When the defect pair formed by two off-centre O-on-Ir substitutionals in cubic iridium [Fm-3m, #225] (108-site supercell, 5.82 Å apart, on lattice sites 4.72 Å apart, sharing no host neighbours, each O beside 3 Ir) is calculated with RPBE on rescaled r2SCAN geometries (remark: the same calculation in r2SCAN missed its lab check on indium's pairs in Cu and Ag; may include binding to the vacancy beside O; the interaction reaches far, so further shells and periodic images may matter), the binding energy of the complex (positive if association is favoured) is 0.075 eV.
When a N interstitial (N_i) in monoclinic IGZO [P2/m, #10] (Ga and Zn ordered in rows, charge +2, spin 1/2, about Cs symmetry, nucleus: Zn with 3 O at 1.94 to 1.96 Å, 2.99 Å from the atom with the most spin, mean of 2 alike) is calculated with PBEsol on HSE06 geometries (remark: the isotropic part lacks core polarization), the a_iso(⁶⁷Zn) is 9.32 MHz and the ⁶⁷Zn anisotropic hyperfine constant b (A∥ = a + 2b) is 0.71 MHz.
We ran r2SCAN+rVV10 on Gd- and Ta-codoped o-ZrO2 (Pca2₁), Gd at 3.12% and Ta at 3.12% of the cation sublattice (no applied stress, one SQS realization with cell contents Zr30GdTaO64) (remark: not checked against measurements) and found that its a is 5.277 Å, its lattice constant b is 5.068 Å and its c lattice parameter is 5.090 Å.
When the reaction Si-O + HF → Si-F + H-O of one molecule with one Si-O bond in amorphous Zn2SiO4 (at one 1.65 Å bond picked as typical, with the attacked Si bonded to 4 O, and the leaving O to 1 Si and 2 Zn at angles of 117° and 134° to the bond) is calculated with rev-vdW-DF2 on r2SCAN+rVV10 geometries (remark: barely checked against measurements; a learned potential made the glass; other bonds change too; probably about 0.2 eV too low, to judge by coupled cluster on molecules; the search is unsure in glasses with a metal; the highest of 3 saddles), the TS energy (relative to the isolated molecule and bare glass) is 0.90 eV.
When interstitial H in amorphous In-Ga-Zn oxide (In:Ga:Zn = 1:3:6) (mean over O sites bonded to 1 In + 1 Ga + 1 Zn) is calculated with DFT (r2SCAN) (remark: a learned potential made the glass; not checked against measurements), the E − ⟨E⟩ over O sites at q = +1 is -0.13 eV.
When the etch step (*Si)3SiCl + Cl(g) → (*Si)2SiCl2 + *Si• (Cl• breaking the Si-Si back bond) on Si(111), with one Cl on each top Si atom (1.15 nm² cell) is calculated with HSE06-D3(BJ)//r2SCAN+rVV10 (remark: this method missed its lab check on barriers; its electronic state is in doubt; semilocal DFT tends to lower or remove radicals' barriers; the etchant has already bound at the start; the saddle covers only part of the step; the saddle may be that of another motion), the reverse reaction barrier is 0.35 eV.
We ran one-shot HSE06 on r2SCAN+rVV10 orbitals and geometries on a substrate-free (001) film of beta-Ga2O3 (C2/m) made up of 6 cationic layers (indexed on a 12.2 × 3.0 × 5.8 Å cell, 2×1 cell, with 2 × (O replaced by NH) on each face per 37 Å² cell) (remark: not checked against measurements; sensitive to the arrangement of H) and found that its change in ionization potential relative to the bare film (from the bulk VBM, averaged over both surfaces) is -2.32 eV.
We ran DFT (PBEsol) on antipolar orthorhombic (Pbca) ZrO2 with Lu on 12.5% of the cation sites and compensating vacancies on 3.12% of the O sites (stress-free, one quasi-random Zr28Lu4O62 cell) (remark: not checked against measurements) and found that its smallest of the three pseudocubic lattice parameters is 5.069 Å, its intermediate pseudocubic lattice parameter is 5.112 Å and its length of the longest pseudocubic cell edge is 5.239 Å.
We ran DFT (PBEsol) on the band of the wag of SH2 bonded to Zn (the lower in wavenumber of 2 such; 3 modes per cell) on ZB ZnS(110) at a coverage of 1 H2S per top-layer Zn (2/3 as H2S*, 1/3 as SH* + H*) (computational cell 1.2 nm² in area) (remark: not checked against measurements) and found that its infrared band strength per cell for out-of-plane polarisation is 8.7 km/mol.
When o-HfO2 (Pca2₁, polar) ((001) layer biaxially strained by +3%) is calculated with r2SCAN+rVV10, the volume per cation site is 34.57 Å3, the average polar anion displacement relative to the fluorite structure is 0.247 Å and the σin-plane, mean (+ tensile, − compressive) is 12.2 GPa.
We ran optB88-vdW//rev-vdW-DF2 on Ti(HN(CH3)2)Cp(NH) adsorbed on N/Ti-terminated TiN(100) (remark: the same calculation in rev-vdW-DF2 missed its lab check) and found that its E_f (vs. Ti(s), CH4(g), NH3(g), H2(g)) is 4.21 eV.
When a C atom (in C3H7Cl2Si; bonded to 3 H and C) of reacted Si(nPr)Cl3 (split into C3H7Cl2Si (on O) and Cl (on Mo)) on p(2×1)-O/Mo(110) (0.5 ML, threefold hollow) (0.89 nm⁻² coverage) is calculated with r2SCAN+rVV10 (remark: other products may be lower), the bond length d(C-H) is 1.09 Å, the C-C bond distance is 1.52 Å and the perpendicular height above the outermost heavy atom of the adsorbate-free substrate is 2.7 Å.